Computed values

Q: What does r2SCAN+rVV10 give for orthorhombic C8H13NO5S [Cmc2_1]?
A: The energy separation ΔE to the next valence band is 0.26 eV.

Q: What does r2SCAN give for tetragonal ZrTi2Cu [P4/mmm]?
A: The imaginary part of the dielectric constant due to interband transitions at 0.5 eV is 86, the imaginary part of the dielectric constant due to interband transitions at 0.75 eV is 77, the imaginary part of the dielectric constant due to interband transitions at 1 eV is 53, the imaginary part of the dielectric constant due to interband transitions at 1.25 eV is 38, the imaginary part of the dielectric constant due to interband transitions at 1.5 eV is 28 and the imaginary part of the dielectric constant due to interband transitions at 2 eV is 21.

Q: What does r2SCAN give for cubic Ir2GaAl [Fm-3m]?
A: The CIE L* is 72, the a* (CIELAB colour) is 3, the CIE b* is 2 and the chroma C* is 4.

Q: What does r2SCAN give for orthorhombic BaZn5 [Cmcm]?
A: The barium 5p occupation number per atom is 6.0, the barium 5p band centre (filled states only, Fermi level at zero) is -13.79 eV, the zinc 3d occupation number per atom is 10 and the zinc 3d band centre (filled states only, Fermi level at zero) is -7.45 eV.

Task: estimate the r2SCAN+rVV10 result for rhombohedral CuSbS3 [R-3].
Answer: magnitude of the Sb quadrupole coupling constant 8.97 MHz, highest NQR transition frequency for Sb 2.69 MHz, S-site V_zz -11.5 ×10²¹ V/m², quadrupole asymmetry parameter for sulfur 0.36, magnitude of the S quadrupole coupling constant 19.3 MHz and highest NQR transition frequency for S 9.88 MHz

Task: estimate the r2SCAN+rVV10 result for KCrO3(IO3) [P21/c].
Answer: electron effective mass m* 6.80 m₀

Q: What does r2SCAN give for tetragonal Zr4CoSn [P4/mcc]?
A: The avg. Bader charge (Zr) is 0.86 e, the avg. Bader charge (Co) is -2.04 e and the avg. Bader charge (Sn) is -1.42 e.

Q: What does r2SCAN give for trigonal rubidium tellurite (Rb2TeO3) [P-3]?
A: The m*_DOS (electrons) is 1.9 m₀, the electron effective density of states (Nc) at 300 K is 6.8e+19 per cm³, the spacing of the two lowest CBs is 0.70 eV, the hole effective mass is 3.7 m₀, the m_dh* is 3.4 m₀ and the effective density of states in the valence band at 300 K is 1.6e+20 per cm³.

Task: estimate the r2SCAN result for monoclinic Ta4NbMo [C2/m].
Answer: bulk modulus 207 GPa

Q: What does r2SCAN give for CoSi64 [R-3m]?
A: The electron effective mass m* is 0.53 m₀.

Q: What does r2SCAN+rVV10 give for tetragonal Tl2TiI2Cl4 [I4/mmm]?
A: The m_h* (ab plane) is 0.50 m₀ and the c-axis hole effective mass is 1.5 m₀.

Task: estimate the r2SCAN+SOC result for monoclinic Ag3SF [C2/m].
Answer: valence-band spin-splitting energy 0.00 meV, valence-band spin-splitting coefficient α 0.00 eV Å, conduction-band spin splitting 0.00 meV and conduction-band spin-splitting coefficient α 0.00 eV Å